{"compound": "gas-phase reaction Zr(NMe2)(OMe)3 → Zr(NMe2)(OMe)2 + OMe", "method": "ωB97M(2)//PBE0-D3(BJ)", "remark": "not checked against measurements", "bond dissociation enthalpy, ΔH_298 [kJ mol⁻¹]": 466.6}
{"compound": "gas-phase reaction ZnCl2(NMe3) → ZnCl2 + NMe3", "method": "ωB97M(2)//PBE0-D3(BJ)", "remark": "not checked against measurements", "bond dissociation enthalpy, ΔH_298 [kJ mol⁻¹]": 107.0}
{"compound": "gas-phase reaction GeEtCl3 → GeEtCl2 + Cl", "method": "ωB97M(2)//PBE0-D3(BJ)", "bond dissociation enthalpy, ΔH_298 [kJ mol⁻¹]": 395.9}
{"compound": "gas-phase reaction GeH2(NMe2)2 → GeH(NMe2)2 + H", "method": "ωB97M-V//PBE0-D3(BJ)", "bond dissociation enthalpy, ΔH_298 [kJ mol⁻¹]": 336.0, "ΔGr at 298 K and 1 bar [kJ mol⁻¹]": 298, "ΔGr at 500 K and 1 bar [kJ mol⁻¹]": 272, "ΔGr at 700 K and 1 bar [kJ mol⁻¹]": 245}
{"compound": "gas-phase reaction Ir(hfac)(cod) → Ir(cod) + hfac", "system": "cod: 1,5-cyclooctadiene, hfac: hexafluoroacetylacetonato", "method": "r²SCAN-D4//PBE0-D3(BJ)", "remark": "not checked against measurements", "bond dissociation enthalpy, ΔH_298 [kJ mol⁻¹]": 523.9}
{"compound": "the gas-phase reaction Mo(OtBu)5 → Mo(OtBu)4 + OtBu", "method": "r²SCAN-D4//PBE0-D3(BJ)", "remark": "not checked against measurements; a ground state's spin is unsure", "bond dissociation enthalpy, ΔH_298 [kJ mol⁻¹]": 275.0}
{"compound": "gas-phase reaction InBr3(NH3) → InBr3 + NH3", "method": "ωB97M(2)//PBE0-D3(BJ)", "remark": "this method missed its lab check", "bond dissociation enthalpy, ΔH_298 [kJ mol⁻¹]": 114.0}
{"compound": "gas-phase reaction GaCl2(OPh) → GaCl2 + OPh", "method": "CCSD(T)//PBE0-D3(BJ)", "remark": "not checked against measurements", "bond dissociation enthalpy, ΔH_298 [kJ mol⁻¹]": 297.3}
{"compound": "gas-phase reaction TiCp2(OtBu)2 → TiCp2(OtBu) + OtBu", "method": "r²SCAN-D4//PBE0-D3(BJ)", "remark": "not checked against measurements", "bond dissociation enthalpy, ΔH_298 [kJ mol⁻¹]": 273.8}
{"compound": "gas-phase reaction Hf(NMe2)(OMe)3 → Hf(OMe)3 + NMe2", "method": "r²SCAN-D4//PBE0-D3(BJ)", "remark": "not checked against measurements", "bond dissociation enthalpy, ΔH_298 [kJ mol⁻¹]": 346.4}
{"compound": "the gas-phase reaction Si(NMe2)3(acac) → Si(NMe2)2(acac) + NMe2", "system": "acac: acetylacetonato", "method": "ωB97M-V//PBE0-D3(BJ)", "remark": "not checked against measurements", "bond dissociation enthalpy, ΔH_298 [kJ mol⁻¹]": 205.4, "ΔGr at 298 K and 1 bar [kJ mol⁻¹]": 153, "ΔGr at 500 K and 1 bar [kJ mol⁻¹]": 115, "ΔGr at 700 K and 1 bar [kJ mol⁻¹]": 76}
{"compound": "gas-phase reaction Rh(acac)(chd) → Rh(chd) + acac", "system": "acac: acetylacetonato, chd: 1,3-cyclohexadiene", "method": "CCSD(T)//PBE0-D3(BJ)", "remark": "not checked against measurements; a structure keeps a stray imaginary mode", "bond dissociation enthalpy, ΔH_298 [kJ mol⁻¹]": 459.1}